Calculated properties

| Formula | Symmetry | System | Theory | Remark | Complete disordering temperature (MLIP-based cluster expansion, scaled to DFT) [K] |
|---|---|---|---|---|---|
| tetragonal CuGa3As2Se2 | P-4m2, No. 115 | pair: Cu Ga | PET-MAD scaled to r2SCAN+rVV10, in a cluster expansion on structures that the potential relaxed and DFT didn't | or higher | 4000 |